First-principles data

Formula & Space group & System & Method & Remark & Result \\
\hline
Cu3Si4 & I4/mmm & - & r2SCAN & - & lowest optical phonon frequency at Γ (imaginary shown as negative) 32.40 cm-1 \\
Sn2Pb3Si3 & Cmm2 & - & r2SCAN & - & lowest optical phonon frequency at Γ (imaginary shown as negative) 16.03 cm-1 \\
KRbPdO2 & C2/m & - & PBEsol & - & lowest optical phonon frequency at Γ (imaginary shown as negative) 74.00 cm-1 \\
In2SiO & R-3m & - & HSE06 & - & lowest optical phonon frequency at Γ (imaginary shown as negative) 44.88 cm-1 \\
SnPtS3Se & Cm & uniaxial strain ∥ [001]: +3%, transverse dimensions constant & HSE06+D3(BJ) & - & lowest optical phonon frequency at Γ (imaginary shown as negative) 94.59 cm-1 \\
NbAuLi & Cmme & under 12 GPa & PET-OMat-S (machine-learned potential) & - & lowest optical phonon frequency at Γ (imaginary shown as negative) 43.70 cm-1 \\
PbSnSSe & R3m & under uniaxial strain of -0.8% in the [1-100] direction & PBEsol & - & lowest optical phonon frequency at Γ (imaginary shown as negative) 39.68 cm-1 \\
Cs2CoS2F & P-3m1 & under uniaxial strain of +1.5% in the [0001] direction & PBEsol & - & lowest optical phonon frequency at Γ (imaginary shown as negative) 47.47 cm-1 \\
As2O2Se & I4/mmm & - & SevenNet-0 (machine-learned potential) & - & lowest optical phonon frequency at Γ (imaginary shown as negative) -108.1 cm-1 \\
chalcopyrite silver gallium telluride & - & under uniaxial strain of -0.75% in the [110] direction & r2SCAN & - & lowest optical phonon frequency at Γ (imaginary shown as negative) 30.21 cm-1 \\
RhGa2 & I4/mcm & - & r2SCAN & doubtful & lowest optical phonon frequency at Γ (imaginary shown as negative) 111.5 cm-1 \\
GeSi5C5Sn & P3m1 & under 5 GPa & r2SCAN & - & lowest optical phonon frequency at Γ (imaginary shown as negative) 75.76 cm-1 \\
SrLaNi2Sb2 & P-3m1 & - & PBEsol & - & lowest optical phonon frequency at Γ (imaginary shown as negative) 53.07 cm-1 \\
FeCoNi2 & P4/mmm & -2% (001) biaxial strain & HSE06 & - & lowest optical phonon frequency at Γ (imaginary shown as negative) 198.7 cm-1 \\
BeZnSe2 & I-42d & - & PBEsol & - & lowest optical phonon frequency at Γ (imaginary shown as negative) 85.95 cm-1; direction-averaged lattice contribution to the thermal conductivity at 300 K 17.66 W/m-K; κph(300 K) perpendicular to the c axis 17.84 W/m-K; average lattice thermal conductivity of the isotopically pure crystal at 300 K 19.05 W/m-K \\
mercury indium selenide & P-42m & - & HSE06 & - & lowest optical phonon frequency at Γ (imaginary shown as negative) 40.49 cm-1 \\
IrPdO4 & Cmmm & +2.25% biaxial strain parallel to (001), zero out-of-plane strain & HSE06 & - & lowest optical phonon frequency at Γ (imaginary shown as negative) 128.3 cm-1 \\
HfCo2Cu & P4/mmm & - & PBEsol & - & lowest optical phonon frequency at Γ (imaginary shown as negative) 144.6 cm-1 \\
IrPdCuAl & F-43m & - & PBEsol & - & lowest optical phonon frequency at Γ (imaginary shown as negative) 155.6 cm-1; electron-phonon coupling strength λ 0.134; electron mean free path λ (300 K) 23.62 nm \\
Sc4Sb3Se & Cmmm & - & PBEsol & - & lowest optical phonon frequency at Γ (imaginary shown as negative) 71.65 cm-1 \\
GeSb2Se4 & R-3m & under 1 GPa & r²SCAN+rVV10 & - & lowest optical phonon frequency at Γ (imaginary shown as negative) 30.16 cm-1 \\
GaAlS2 & P-6m2 & - & HSE06+D3 & - & lowest optical phonon frequency at Γ (imaginary shown as negative) 15.99 cm-1 \\
Ag8CuNi & Cmmm & - & r2SCAN & - & lowest optical phonon frequency at Γ (imaginary shown as negative) 67.27 cm-1 \\
Ba2Sr2InGa3Al4 & I4mm & +1.5% shear, axes [110] and [001] & r2SCAN & - & lowest optical phonon frequency at Γ (imaginary shown as negative) 65.93 cm-1 \\